Computed values

According to DD-PBE0 on HSE06 geometries, H in an interstitial position adjacent to N in an interstitial position in monoclinic HfO2 [P21/c] (charge -1, spin 1/2, about C1 symmetry, nucleus: Hf with 7 O at 2.12 to 2.30 Å, 1 N at 2.21 Å and 1 H at 2.45 Å, 2.21 Å from the atom with the most spin) (remark: this charge is never the stable one; the isotropic part lacks core polarization) has an A_iso(¹⁷⁷Hf) of -23.4 MHz and an axial part (A∥ − A_iso)/2 of the ¹⁷⁷Hf hyperfine tensor of -0.51 MHz. According to DD-PBE0 on HSE06 geometries, B on Si's site in HfSiO4 [I41/amd] (charge +1, spin 1, about C2v symmetry, nucleus: Hf with 8 O at 2.05 to 2.32 Å, 2.32 Å from the atom with the most spin, mean of 2 alike) (remark: a lower, rearranged state exists; the isotropic part lacks core polarization) has an A_iso(¹⁷⁷Hf) of -5.46 MHz and an axial part (A∥ − A_iso)/2 of the ¹⁷⁷Hf hyperfine tensor of -0.36 MHz.